DFT results

Formula, System, Theory, Remark, Result
amorphous InGaZnO4 (cooled at 3 K/ps), "O atom (neighbours Zn at 2.14 Å (which has 4 O), In at 2.28 Å (6 O), In at 2.30 Å (6 O), In at 2.33 Å (6 O), In at 2.42 Å (6 O)), defect-free, quenched sample 4", DFT-r2SCAN, not checked against measurements; a learned potential made the glass, initial-state O 1s core-level shift (CLS) from the mean O binding energy in the defect-free film 0.07 eV
"CH3* → CH2* + H* on C49 TiSi2(021) (Si-terminated, a < c < b setting)", -, harmonic transition-state theory on rev-vdW-DF2, this method missed its lab check on barriers, "log10 of the rate constant of the forward reaction in s⁻¹ at 200 °C 4.4; log10 of the rate constant of the forward reaction in s⁻¹ at 300 °C 5.9; log10 of the rate constant of the forward reaction in s⁻¹ at 400 °C 6.9; lg(k_rev/s⁻¹) at 300 °C, site-normalised, unit coverages 8.8"